DFT results

amorphous SiO2 with 4.1 OH/nm², reaction O-H* + RuO4 → O-RuO3(OH)* at a full inhibitor layer of pivalic acid (bound by tBuCOOH + OH* → C5H9O2* + H2O; 2.8 per nm²), 1.45 nm² periodic slab, gas held at 10 Pa | transition-state theory on HSE06-D3(BJ)//r2SCAN+rVV10 (remark: not checked against measurements; one patch of a glass that a learned potential made; the slab has a lower form; with estimated vibrations) | log10 of the rate constant of the reaction from the adsorbed state in s⁻¹ (250 °C) -4.0
gas-phase reaction Al(N(CH3)2)2F → AlH(N(CH3)2)F + CH3NCH2 | transition-state theory on PBE0-D3(BJ) with Lindemann falloff (remark: the same calculation in ωB97M-V missed its lab check on main-group rates; the saddle lies below the separated products) | log10 of the rate constant in s⁻¹ (300 °C, in 100 Pa of N2) -1.9
WCl2 + S⁺ + 2e⁻ channel in the electron ionization of gas-phase WSCl2 | B2GP-PLYP-D3(BJ)//ωB97X-D3(BJ) (remark: not checked against measurements; a ground state's spin is unsure) | thermochemical threshold energy at 0 K 16.03 eV
NH2/NH-terminated β-Si3N4(0001) with 6.0 NH2 nm⁻² and 6.0 NH nm⁻², surface N atom (bonded to H and Si, and to 2 B of the adsorbate; donating an H bond to N; level with the adsorbate-free surface's top heavy atom) beside the adsorbed product of the step N-H* + B2H6 → N-B2H5* + H2, at a coverage of 0.67/nm² | PBEsol ΔSCF on r2SCAN+rVV10 geometries (remark: its lab check passed, but had no case like this; the product may have lower forms) | core-level N 1s binding energy (from the vacuum level of the adsorbate-free surface, calibrated to one measured line) 402.74 eV | core-level N 1s binding-energy shift (relative to the substrate's own line) 2.19 eV
Ge(100)-(2×1), with one OH and one H on each dimer, and every OH on the same side of the row, gain peak (mostly the antisymmetric N-C stretch of CH3 bonded to N) in the infrared difference spectrum (after less before, reacting groups only, field normal to the surface, 20 cm-1 line width) of the step O-H* + Hf(NMe2)4 → O-Hf(NMe2)3* + HNMe2, 1.3 nm² cell | r2SCAN+rVV10 (remark: the product may have lower forms) | harmonic wavenumber 1176 cm-1
pair of neutral O and Pb atoms in vacuum, spin-polarized (unrestricted), lowest state found | scalar-relativistic r2SCAN | net number of unpaired spins (0.2 Å apart) 2 | net number of unpaired spins (0.25 Å apart) 2 | net number of unpaired spins (0.3 Å apart) 2 | net number of unpaired spins (0.35 Å apart) 2 | net number of unpaired spins (0.4 Å apart) 2 | net number of unpaired spins (0.45 Å apart) 2
oxygen-vacancy–nitrogen complex near the interface of an amorphous Al2O3 film on amorphous InGaZn4O7, 2.2 angstroms inside the InGaZn4O7 (amorphous) from interface 1 | hybrid DFT (HSE06) (remark: one site in one model; this method missed its lab check) | isotropic N-14 hyperfine coupling of the atom with the most spin (charge state +2) 41.7 MHz
monoclinic (P21/c) HfO2 with Ni on 3.12% of the cation sites and compensating vacancies on 1.56% of the O sites, stress-free, one quasi-random Hf31NiO63 cell | DFT (PBEsol) (remark: not checked against measurements) | energy relative to the polar Pca21 phase -52.8 meV per formula unit
a-InGaZnO4 at a low density of 5.53 g/cm³, O atom (neighbours Ga at 1.83 Å (which has 4 O), Ga at 1.92 Å (4 O), In at 2.06 Å (5 O); 1.38 Å from the defect) at an O vacancy (charge +2; the missing O was bonded to 1 In, 2 Ga and 1 Zn; nearest metals Ga at 2.1 Å, Ga at 2.2 Å, In at 2.5 Å, Zn at 2.8 Å and Ga at 3.7 Å) | DFT (r2SCAN) (remark: not checked against measurements; a learned potential made the glass; without the cell's charged background, about 0.2 eV higher per unit of positive charge; with the core hole its sign may differ) | initial-state O 1s binding-energy shift (relative to its element's mean in the defect-free film) 0.67 eV | initial-state O 1s binding-energy shift (relative to the same atom without the defect) 0.96 eV
a-HfO2 between two TiN(001) contacts (5.2 extra O/nm²), added O atom (bonded to 6 Ti at 2.19 to 2.24 Å; 4.3 Å into the electrode from the electrode's outer plane) at O on N's site (4.3 Å into the electrode from the electrode's outer plane) in a stack | r2SCAN ΔSCF (remark: atoms' shifts narrowly missed their lab check; one small model of the interface; the stack has a lower, rebuilt form) | core-level O 1s binding energy (from the Fermi level, calibrated to one measured line) 531.52 eV
surface reaction Mo(cyclo[CCHCHCHCH])(CH2CHCH2)(CO)2_ads → Mo(CH2CHCH2)(CO)2_ads + cyclo[CCHCHCHCH]_ads on Mo(110) | RPBE//rev-vdW-DF2 | activation barrier from the adsorbed reactant 0.38 eV
hydroxylated m-HfO2(-111) (2.3 terminal OH and 2.3 μ-OH per nm²), band of the O-H stretch of OH bonded to two Hf (one mode per cell) at the reacting site before the step O-HfCl3* + H2O → O-HfCl2(OH)* + HCl (earlier: HfCl4 binds at O-H and loses Cl as HCl), in-plane cell area of 1.3 nm² | rev-vdW-DF2 (remark: such values missed their lab check in r2SCAN+rVV10) | harmonic wavenumber 3654 cm-1
Mo in place of one Pd atom 3.9 Å below the Pd(100) surface | rev-vdW-DF2 | height of Mo above the clean surface's top atoms -3.87 Å | displacement of Mo from the lattice site 0.01 Å | distance from Mo to the nearest Pd 2.71 Å | Bader charge of Mo 1.07 e | largest displacement of a host atom 0.05 Å
aqueous cleavage of the Ge-O bond of Ge(OH)3-OSiH3 (a cluster model of SiGe's oxide) by NH2OH (by its O), 3 additional explicit waters, etchant concentration 1 mol/L, associative mechanism, alternative to the lowest-energy path located | ωB97M-V/C-PCM//B3LYP-D4 (remark: this method missed its lab check) | Gibbs energy barrier at 25 °C (largest rise from the reactants or any minimum reached first) 60.5 kJ/mol
one Ar atom on free-standing pristine monolayer InSe, saddle-point configuration for penetration | HSE06-D3(BJ) on r2SCAN+rVV10 geometries | calculated gap between the filled and empty levels at Γ (in a periodic sheet of 64 atoms) 2.25 eV
nitrogen vacancy near the Si3N4/Si(111) interface, at a depth of 2.9 Å in amorphous Si3N4 from interface 2, 3-fold coordinated by Si | hybrid DFT (HSE06) (remark: one site in one model; one charge is only metastable; includes a wider rearrangement of the stack; this method missed its lab check) | transition level above valence band of Si (0/-1) -0.92 eV | transition level below conduction band of Si (0/-1) 2.05 eV | transition level above valence band of amorphous Si3N4 (0/-1) 0.41 eV | transition level below conduction band of amorphous Si3N4 (0/-1) 4.04 eV
zinc-blende SiGe, platinum replacing silicon, chemically ordered alloy, total spin moment of 2 μ_B in the 0 charge state and 1 μ_B in the -1 charge state | DD-r2SCAN (remark: the same atoms are lower as another defect; the spin is unsure; such values missed their lab check) | relaxation energy (charge 0, from the geometry of charge -1) 0.16 eV | Huang Rhys factor (charge 0, from the geometry of charge -1) 13 | effective phonon energy (charge 0, along the 0/-1 configuration coordinate) 13 meV | relaxation energy (charge -1, from the geometry of charge 0) 0.10 eV | Huang Rhys factor (charge -1, from the geometry of charge 0) 9.1 | effective phonon energy (charge -1, along the 0/-1 configuration coordinate) 11 meV
clean Si(001)-2×1 treated in a periodic cell of four dimers, neutral Ga atom on Si's site, A = 1.18 nm² per surface cell | RPBE//r2SCAN+rVV10 (remark: r2SCAN+rVV10 missed its lab check; may include the trapping of the dopant's carrier) | segregation energy from the ninth atomic layer to the top atomic layer (negative if favourable) -0.91 eV | segregation energy from the ninth atomic layer to the second atomic layer (negative if favourable) -0.29 eV | segregation energy from the ninth atomic layer to the third atomic layer (between the dimer rows) (negative if favourable) -0.16 eV | segregation energy from the ninth atomic layer to the third atomic layer (under a dimer row) (negative if favourable) -0.33 eV | segregation energy from the ninth atomic layer to the fourth atomic layer (between the dimer rows) (negative if favourable) 0.03 eV | segregation energy from the ninth atomic layer to the fourth atomic layer (under a dimer row) (negative if favourable) -0.08 eV
non-polar orthorhombic (Pbcn) Hf0.5Zr0.5O2 with Sc on 6.25% of the cation sites and compensating vacancies on 1.56% of the O sites, clamped to the polar phase's (001) plane at -3% biaxial strain, in its own lowest orientation, one quasi-random Hf15Zr15Sc2O63 cell | DFT (PBEsol) (remark: not checked against measurements) | energy relative to the polar Pca21 film 42.3 meV per formula unit
SnF4 (bulk) (I4/mmm), etch reaction SnF4(s) + HCl(g) → SnF3Cl(g) + HF(g) | HSE06-D3(BJ)//r2SCAN+rVV10 (remark: only r2SCAN+rVV10 has a lab check's verdict) | overall reaction energy per atom removed 1.25 eV
Ru(C6H6)(chd) adsorbed on Ru(10-15), chd: 1,3-cyclohexadiene | optB88-vdW//rev-vdW-DF2 (remark: the same calculation in rev-vdW-DF2 missed its lab check; some starts fell apart, so it may be short-lived) | adsorption energy (negative if bound) -3.79 eV | formation energy (against Ru(s), CH4(g) and H2(g)) 9.94 eV
the gas-phase dissociative ionization e⁻ + MoCpMe2 → MoCpMe + CH3⁺ + 2 e⁻ | B2GP-PLYP-D3(BJ)//ωB97X-D3(BJ) (remark: not checked against measurements; a ground state's spin is unsure) | thermochemical threshold energy at 0 K 12.01 eV
GaP (gallium phosphide) (F-43m, cubic), substitutional Sn on the Ga site at the (111) intrinsic stacking fault, in the q = +1 charge state | PBEsol on rescaled r2SCAN geometries (VASP) (remark: not checked against measurements; uncertain by about 0.005 eV from the potential step across the fault) | segregation energy (on the site nearest the fault plane, negative if bound, from the side of the polar fault on which the guest's energy is lower) -0.031 eV
the reaction cyclo[CH(SiCl)CHCHCHCH]* → cyclo[CH(Si)CHCHCHCH]* + Cl* on Co/Si-terminated CoSi2(110) | rev-vdW-DF2 | Cl-Si distance in the transition state (breaking bond) 2.77 Å | magnitude of the transition state's imaginary frequency (rigid slab) 68 cm-1 | net Bader charge on the adsorbate in the transition state -0.29 e | zero-point correction to the forward barrier -0.04 eV
gaseous [PbBr2]2 | PBE0-D3(BJ) | dipole moment 3.53 D | HOMO energy -7.63 eV | calculated HOMO-LUMO gap 5.29 eV | zero-point energy 7.6 kJ/mol | standard entropy at 298 K 492 J/(mol K) | harmonic wavenumber of the strongest infrared band 138 cm-1
gaseous Al(CH3O)Cl2 | PBE0-D3(BJ) | Al-O distance (centre to ligand) 1.664 Å | Al-Cl distance (centre to ligand) 2.07 Å | intrinsic atomic orbital charge on the central Al 1.20 e | Bader charge on the central Al 2.45 e
amorphous In2O3 (a-In2O3), O atom (bonded to 4 In at 2.06 to 2.26 Å), pristine structure from quench run 2 | DFT (r2SCAN) (remark: such values missed their lab check; a learned potential made the glass) | quadrupole coupling C_Q of ¹⁷O -3.44 MHz | field-gradient asymmetry η 0.44
an antiparallel bilayer of HfS2 on GaS in AbbA BaC stacking, sites lettered from the bottom, anions in capitals, strained to a common lattice | HSE06 on r2SCAN+rVV10 geometries (remark: not checked against measurements) | valence band maximum relative to the vacuum above (at 0.20 of the way from Γ to K) -6.656 eV | share of the valence band maximum on layer 1 from the bottom 89 % | share of the valence band maximum on layer 2 from the bottom 11 % | conduction band minimum relative to the vacuum above (at M) -4.974 eV | share of the conduction band minimum on layer 1 from the bottom 0.00 % | share of the conduction band minimum on layer 2 from the bottom 100 %
gas-phase dissociative electron attachment e⁻ + NMe2Pr → (CH3)2NCH2CH2⁻ + CH3, parent molecule: N,N-dimethylpropylamine | ωB97M-V//ωB97X-D3(BJ) (remark: not checked against measurements) | thermochemical threshold energy at 0 K 3.57 eV
MoSi2 (I4/mmm), W migration by the interstitial mechanism | DFT (r2SCAN) | Bader charge of W (at the transition state) -0.95 e | magnetic moment of W (at the transition state) 0.0 μB | relaxation volume (at the transition state) 29.3 Å³ | shortest W-Si distance (at the transition state) 2.15 Å | shortest W-Mo distance (at the transition state) 2.47 Å
Si(100)-(2×1):Cl with one Cl per dimer atom, BCl3 adsorbed, 1.18 nm² periodic slab, gas held at 10 Pa | transition-state theory on HSE06-D3(BJ)//r2SCAN+rVV10 (remark: not checked against measurements) | log10 of the equilibrium fractional coverage by the intact molecule, ignoring reactions (250 °C) -9.2
the gas-phase dissociative electron attachment e⁻ + BOF → BO + F⁻ | ωB97M-V//ωB97X-D3(BJ) (remark: not checked against measurements) | thermochemical threshold energy at 0 K 3.65 eV